[r²SCAN] Mg12InSn3 (P4/mmm): elastic constant (C11) = 87.7 GPa, elastic constant (C12) = 28.1 GPa, elastic constant (C13) = 26.4 GPa, elastic constant (C33) = 89.4 GPa, elastic constant (C44) = 23.9 GPa, elastic constant (C66) = 25.1 GPa
[r²SCAN] La2Ni4Al5 (Fmmm, no. 69): resistivity times mean free path along worst axis = 23.8 ×10⁻¹⁶ Ω m²
[r²SCAN] TiWB4 (Immm): bulk modulus = 306 GPa
[r2SCAN+rVV10] Ag2SbBr6 (Pnnm, no. 58): band centre from the Fermi level (filled shells, Br 4p) = -2.52 eV
[r²SCAN] V5B2As (I4/mcm, no. 140): field gradient Vzz (B) = 0.46 ×10²¹ V/m², field gradient's asymmetry (B) = 0.11, quadrupole coupling size (B) = 0.449 MHz, highest NQR line (B) = 0.225 MHz, field gradient Vzz (As) = 5.62 ×10²¹ V/m², field gradient's asymmetry (As) = 0.00
[r²SCAN] Hf2Fe3Al (P6_3/mmc, no. 194): energy of formation = -0.3 eV per atom
[HSE06] Ba4CaHf3O12 (Im-3m, no. 229): calculated band gap = 0.0 eV
[r²SCAN] CeAuIn (P-62m, no. 189): states at the Fermi level = 0.49 per eV per atom
[r2SCAN+U+rVV10] Mo2NCl7 (P-1): nearest neighbours (Mo–N) = 1.71 Å, nearest neighbours (Mo–Cl) = 2.26 Å
[r²SCAN] SrIrZnGa (R3m): states at the Fermi level = 0.44 per eV per atom
[r²SCAN] NaAm3Ti2Sb2O14 (C2/m): electron mass (at 21° from [101]) = 6.0 m_e, electron mass (along b) = 7.7 m_e, electron mass (at 14° from [10−1]) = 8.7 m_e
[r2SCAN+rVV10 shifted to the HSE06 gap] CsRb(O2)Cl (Cm, no. 8): refractive index at 589 nm (at 41° from a) = 1.51, refractive index at 589 nm (at 24° from c) = 1.52, refractive index at 589 nm (along b) = 1.60
[r2SCAN+SOC] RbK2AlSb2 (Ibam, no. 72): valence spin splitting = 0.00 meV, valence spin splitting coefficient α = 0.00 eV Å, conduction spin splitting = 0.00 meV, conduction spin splitting coefficient α = 0.00 eV Å
[r2SCAN+U] RbUV2O8 (P-3m1, no. 164): electron mass (in the ab plane) = 1.2 m_e
[r²SCAN] La2Ag2Ga3 (C2/m, no. 12): elastic constant (C46) = -9.4 GPa
[r²SCAN] Mg4Ag3Bi (R-3m, no. 166): interband ε2 (3 eV) = 8.2, interband ε2 (5 eV) = 2.8